gas-phase reaction Cd(OtBu)2 → Cd(OH)(OtBu) + Me2C=CH2
functional: CCSD(T)//PBE0-D3(BJ)
remark: not checked against measurements
enthalpy of activation, ΔH‡, at T = 298 K for one step: 250.2 kJ mol⁻¹

gas-phase reaction PH2(iPr) → PH3 + propene
functional: ωB97M(2)//PBE0-D3(BJ)
remark: not checked against measurements
enthalpy of activation, ΔH‡, at T = 298 K for one step: 294.0 kJ mol⁻¹

gas-phase reaction La(nPr)3 → LaH(nPr)2 + propene
functional: CCSD(T)//PBE0-D3(BJ)
remark: not checked against measurements; the saddle lies below the separated products
enthalpy of activation, ΔH‡, at T = 298 K for one step: 74.3 kJ mol⁻¹

the gas-phase oxidative addition Ni(CO)3 + CH4 → NiH(CH3)(CO)3
functional: r²SCAN-D4//ωB97X-D3(BJ)
remark: the same calculation in ωB97M-V missed its lab check on activation energies; a far lower saddle may exist
activation enthalpy at 298 K relative to the separated reactants on the singlet surface: 197.8 kJ mol⁻¹

gas-phase reaction GeEt4 + H2O → GeEt3(OH) + C2H6
functional: CCSD(T)//PBE0-D3(BJ)
remark: not checked against measurements; the barrier from the reactants' complex may be much higher
single-step enthalpy barrier at 298 K from separated reactants: 218.7 kJ mol⁻¹

gas-phase reaction Mo(NEt2)5 → Mo(NHEt)(NEt2)4 + C2H4
functional: ωB97M(2)//PBE0-D3(BJ)
remark: not checked against measurements
enthalpy of activation, ΔH‡, at T = 298 K for one step: 272.7 kJ mol⁻¹

the gas-phase reaction BH2(OtBu) → BH2(OH) + Me2C=CH2
functional: CCSD(T)//PBE0-D3(BJ)
remark: not checked against measurements
enthalpy of activation, ΔH‡, at T = 298 K for one step: 242.0 kJ mol⁻¹

reaction Al(CH3)2Cl(g) + SiH2Cl2(g) → Al(SiHCl2)(CH3)2(g) + HCl(g)
functional: PW6B95-D3(BJ)//ωB97X-D3(BJ)
remark: not checked against measurements; the saddle lies below the separated products
activation enthalpy at 298 K relative to the separated reactants on the singlet surface: 153.7 kJ mol⁻¹

gas-phase reaction SiH3(iPr) → SiH2 + C3H8
functional: PBE0-D3(BJ)
remark: the same calculation in ωB97M-V missed its lab check
enthalpy of activation, ΔH‡, at T = 298 K for one step: 268.7 kJ mol⁻¹
S_TS − S_reactants at 298 K and 1 bar, single step: 4 J/(mol K)

gas-phase reaction Al(CH3CH2CH2CH2)(CH3)2 → AlH(CH3)2 + CH3CH2CHCH2
functional: ωB97M-V//PBE0-D3(BJ)
remark: this method missed its lab check on main-group barriers
ΔH‡ at 298 K for one step: 120.1 kJ mol⁻¹

the gas-phase reaction Zr(NMe2)3(OtBu) → Zr(NMe2)3(OH) + Me2C=CH2
functional: ωB97M(2)//PBE0-D3(BJ)
remark: not checked against measurements
enthalpy of activation, ΔH‡, at T = 298 K for one step: 257.6 kJ mol⁻¹

gas-phase reaction of IrCl(CO)2 with NH3 giving the oxidative-addition product IrH(NH2)Cl(CO)2
functional: ωB97M-V//ωB97X-D3(BJ)
remark: this method missed its lab check on activation energies
activation enthalpy at 298 K relative to the separated reactants on the singlet surface: 11.6 kJ mol⁻¹

gas-phase reaction of RhCl(CO) with CH4 giving the oxidative-addition product RhH(CH3)Cl(CO)
functional: PBE0-D3(BJ)//ωB97X-D3(BJ)
remark: the same calculation in ωB97M-V missed its lab check on activation energies
enthalpy barrier at 298 K with respect to the free reactants on the triplet potential energy surface: 112.7 kJ mol⁻¹

gas-phase reaction Nb(CH3O)5 → Nb(CH3O)3(HCHO) + CH3OH
functional: optB88-vdW//PBE0-D3(BJ)
remark: the same calculation in ωB97M-V missed its lab check on main-group barriers
ΔH‡ at 298 K for one step: 166.3 kJ mol⁻¹

reaction Nb(CH3O)5(g) + Si2H6(g) → Nb(CH3O)4(SiH3)(g) + SiH3OCH3(g)
functional: PBE0-D3(BJ)//ωB97X-D3(BJ)
remark: not checked against measurements
activation enthalpy at 298 K relative to the separated reactants on the singlet surface: 72.3 kJ mol⁻¹

bimolecular gas-phase exchange SiH(CH3)3 + Al(CH3)3 → Si(CH3)4 + AlH(CH3)2
functional: PW6B95-D3(BJ)//ωB97X-D3(BJ)
remark: not checked against measurements
activation enthalpy at 298 K relative to the separated reactants on the singlet surface: 83.2 kJ mol⁻¹

gas-phase reaction SeH(NHMe) → Se + MeNH2
functional: PBE0-D3(BJ)
remark: not checked against measurements; the products need a change of spin
enthalpy of activation, ΔH‡, at T = 298 K for one step: 141.6 kJ mol⁻¹
S_TS − S_reactants at 298 K and 1 bar, single step: -2 J/(mol K)

gas-phase reaction Al(OtBu)3 + H2O → Al(OH)(OtBu)2 + tBuOH
functional: PBE0-D3(BJ)
remark: not checked against measurements; the saddle lies below the separated products; the reactants first form a complex; the barrier from the reactants' complex may be much higher
single-step enthalpy barrier at 298 K from separated reactants: -69.1 kJ mol⁻¹
entropy of the transition state relative to the separated reactants at 298 K and 1 bar, single step: -152 J/(mol K)

the gas-phase ligand exchange Zn(CH3)2 + SiH3N(CH3)2 → Zn(N(CH3)2)(CH3) + SiH3CH3
functional: PW6B95-D3(BJ)//ωB97X-D3(BJ)
remark: not checked against measurements
activation enthalpy at 298 K relative to the separated reactants on the singlet surface: 75.9 kJ mol⁻¹

gas-phase reaction MoCl5 + SiH(OSiH3)3 → Mo(Si(OSiH3)3)Cl4 + HCl, second reactant: a molecular model of a hydride; surface modeled: silica
functional: PBE0-D3(BJ)//ωB97X-D3(BJ)
remark: not checked against measurements; another of the model's groups binds in the highest saddle, which may lie too low
enthalpic barrier at 298 K from infinitely separated reactants along the doublet reaction path: 49.0 kJ mol⁻¹

gas-phase reaction Ti(OEt)4 + NH3 → Ti(NH2)(OEt)3 + EtOH
functional: ωB97M-V//PBE0-D3(BJ)
remark: not checked against measurements; the saddle lies below the separated products; the barrier from the reactants' complex may be much higher
single-step enthalpy barrier at 298 K from separated reactants: 52.7 kJ mol⁻¹
single-step Gibbs energy of the transition state relative to separated reactants at 298 K and 1 bar: 102 kJ mol⁻¹
single-step Gibbs energy of the transition state relative to separated reactants at 500 K and 1 bar: 134 kJ mol⁻¹
single-step Gibbs energy of the transition state relative to separated reactants at 700 K and 1 bar: 164 kJ mol⁻¹

the gas-phase reaction IrCp(cod) + NH3 → Ir(NH2)(cod) + CpH, cod: 1,5-cyclooctadiene
functional: CCSD(T)//ωB97M-V
remark: not checked against measurements; the saddle lies below the separated products; the barrier from the reactants' complex may be much higher
single-step enthalpy barrier at 298 K from separated reactants: 140.9 kJ mol⁻¹

gas-phase reaction of Pt(CH3)2 with NH3 giving the oxidative-addition product PtH(CH3)2(NH2)
functional: PBE0-D3(BJ)//ωB97X-D3(BJ)
remark: the same calculation in ωB97M-V missed its lab check on activation energies
activation enthalpy at 298 K relative to the separated reactants on the singlet surface: 59.6 kJ mol⁻¹

the gas-phase abstraction In(CH3)3 + OH → In(CH2)(CH3)2 + H2O
functional: ωB97M-V//ωB97X-D3(BJ)
remark: this method missed its lab check on activation energies
enthalpic barrier at 298 K from infinitely separated reactants along the doublet reaction path: -53.5 kJ mol⁻¹